Calculated properties

We ran r2SCAN+rVV10 on monoclinic Hg₂IBr₃ (P2₁, no. 4) and found that its modulus of elasticity in shear is 6 GPa and its Young's modulus (Y) is 14 GPa.
When orthorhombic CoIBr (I2₁2₁2₁, no. 24) is calculated with r2SCAN+U+rVV10, the net magnetization is 0.00 μB/atom.
We ran r2SCAN+U+rVV10 on tetragonal Co₂TeO₆ (P4₂/mnm, no. 136) (species: O2) and found that its reaction energy for O₂ evolution is 0.29 eV per molecule and its weight fraction released as O₂ in the first step is 3.1 %.
We ran r2SCANh on cubic K₂NaGaH₆ (Fm-3m, no. 225) and found that its cell volume per atom is 13.0 Å³ per atom.
We ran r²SCAN on trigonal SrZn₂N₂ (P-3m1, no. 164) and found that its net magnetization is 0.00 μB/atom.
When monoclinic NiMnS₄ (P2₁/c, no. 14) is calculated with r²SCAN, the cell volume per atom is 16.9 Å³ per atom.
We ran r2SCAN+rVV10 on Tl2InGaTe4 (I-42m) and found that its D_calc is 7.18 g/cm3 and its E_hull (compound itself excluded from the hull) is 2 meV atom⁻¹.
When NaNi(SO4)F (C2/c) is calculated with r²SCAN, the site magnetic moment (max.) is 1.67 μB, the magnetization is 0.00 T and the FM stabilisation energy against the most favourable competing order is -14 meV per magnetic atom.